| Formula | Symmetry | System | Theory | Remark | Substitution energy [eV] |
|---|---|---|---|---|---|
| GaTi4Ge7 | C2 | Si_Ge (site 1 of 5), 1-in-28 replacement | DFT (LDA) | doubtful: it includes the strain energy of another functional's geometry | -0.1 |